DFT results

## vanadium manganese boride (VMn$_{2}$B$_{4}$) in Immm, orthorhombic
r²SCAN results
remark: metallic, and in good metals electrons carry most of the heat
bulk modulus divided by modulus of rigidity: 1.16
longitudinal wave speed c$_{L}$: 9.63 km s⁻¹
S-wave velocity V$_{S}$: 6.10 km s⁻¹
mean acoustic wave velocity: 6.71 km s⁻¹
Debye temperature θ$_{D}$: 994 K
minimum lattice thermal conductivity: 3.0 W m⁻¹ K⁻¹

## barium neodymium molybdenum oxide (Ba$_{2}$NdMoO$_{6}$) in P-1, triclinic
r2SCAN+U results
bulk modulus divided by modulus of rigidity: 3.08
longitudinal wave speed c$_{L}$: 5.46 km s⁻¹
S-wave velocity V$_{S}$: 2.60 km s⁻¹
mean acoustic wave velocity: 2.92 km s⁻¹
Debye temperature θ$_{D}$: 348 K
minimum lattice thermal conductivity: 0.95 W m⁻¹ K⁻¹

## silver indium aluminum selenide (Ag$_{2}$InAlSe$_{4}$) in I-4, tetragonal
r2SCAN+rVV10 results
bulk modulus divided by modulus of rigidity: 4.17
longitudinal wave speed c$_{L}$: 3.73 km s⁻¹
S-wave velocity V$_{S}$: 1.59 km s⁻¹
mean acoustic wave velocity: 1.80 km s⁻¹
Debye temperature θ$_{D}$: 181 K
minimum lattice thermal conductivity: 0.44 W m⁻¹ K⁻¹

## C$_{6}$H$_{9}$NO$_{5}$S in P2$_{1}$, monoclinic
r2SCAN+rVV10 results
bulk modulus divided by modulus of rigidity: 2.59
longitudinal wave speed c$_{L}$: 4.41 km s⁻¹
S-wave velocity V$_{S}$: 2.23 km s⁻¹
mean acoustic wave velocity: 2.50 km s⁻¹
Debye temperature θ$_{D}$: 358 K
minimum lattice thermal conductivity: 1.1 W m⁻¹ K⁻¹

## SrZnOSe in Cmc2$_{1}$, orthorhombic
r²SCAN results
bulk modulus divided by modulus of rigidity: 2.09
longitudinal wave speed c$_{L}$: 4.55 km s⁻¹
S-wave velocity V$_{S}$: 2.46 km s⁻¹
mean acoustic wave velocity: 2.74 km s⁻¹
Debye temperature θ$_{D}$: 296 K
minimum lattice thermal conductivity: 0.69 W m⁻¹ K⁻¹

## intermetallic Sc$_{4}$PtCu$_{2}$Zn in R-3m, rhombohedral
r²SCAN results
remark: metallic, and in good metals electrons carry most of the heat
bulk modulus divided by modulus of rigidity: 2.17
longitudinal wave speed c$_{L}$: 4.97 km s⁻¹
S-wave velocity V$_{S}$: 2.66 km s⁻¹
mean acoustic wave velocity: 2.97 km s⁻¹
Debye temperature θ$_{D}$: 340 K
minimum lattice thermal conductivity: 0.85 W m⁻¹ K⁻¹

## strontium manganese titanium oxide (Sr$_{2}$MnTiO$_{6}$) in P4/mmm, tetragonal
r2SCAN+U results
bulk modulus divided by modulus of rigidity: 1.49
longitudinal wave speed c$_{L}$: 8.09 km s⁻¹
S-wave velocity V$_{S}$: 4.81 km s⁻¹
mean acoustic wave velocity: 5.33 km s⁻¹
Debye temperature θ$_{D}$: 704 K
minimum lattice thermal conductivity: 1.9 W m⁻¹ K⁻¹

## Cs3(B12H12)I in R-3m
r²SCAN results
bulk modulus divided by modulus of rigidity: 1.62
longitudinal wave speed c$_{L}$: 2.90 km s⁻¹
S-wave velocity V$_{S}$: 1.69 km s⁻¹
mean acoustic wave velocity: 1.88 km s⁻¹
Debye temperature θ$_{D}$: 230 K
minimum lattice thermal conductivity: 0.60 W m⁻¹ K⁻¹